## Ga<sub>3</sub>Al<sub>2</sub>AsSb<sub>4</sub> (Imm2)
DFT (PBEsol) results
remark: without LO-TO splitting
highest optical phonon frequency at Γ: 339 cm-1

## NaAcSbH (P-6m2)
r2SCAN meta-GGA results
highest Gamma-point phonon wavenumber of the calculated cell: 851.3 cm-1

## ScKF<sub>4</sub> (P4/mmm)
MS-PBEl results
remark: doubtful
electron band mass: 3.50 m0

## CdZnS2 (Pmc21)
r2SCAN meta-GGA results
min. optical phonon freq. at Γ (imag. as negative): 45.95 cm-1
mean phonon thermal conductivity κ<sub>ph</sub> at a temperature of 300 K: 11.51 W/(m K)
directionally averaged lattice thermal conductivity at 300 K without isotope scattering: 12.16 W/(m K)

## Mg<sub>2</sub>PbSe<sub>4</sub> (I-42m)
PET-OMat-S (machine-learned potential) results
C<sub>44</sub>: 16.64 GPa
Poisson's ratio (Voigt–Reuss–Hill average): 0.268
polycrystalline longitudinal sound velocity: 2.776 km s⁻¹
transverse sound velocity v<sub>t</sub> of the polycrystalline aggregate: 1.562 km s⁻¹
θ<sub>D</sub> from the mean sound velocity: 165.9 K

## Ag2ZrCl6 (R-3), -1% biaxial strain in the (0001) plane
r2SCAN+D3(BJ) results
relative change in the (0001) interplanar spacing: 1.009 %

## In<sub>6</sub>As<sub>5</sub>N (P31m), -1% biaxial strain in the (10-10) plane
GFN1-xTB (tight binding) results
total energy per atom referenced to zero strain: 1.178 meV per atom
⟨σ<sub>∥</sub>⟩ (tension positive): -0.744 GPa

## SrTa2O6 (P-31m)
G0W0+BSE results
lowest direct exciton binding energy: 1.313 eV
energy of the first bright exciton: 5.167 eV
refractive index at 589 nm including excitonic effects: 2.018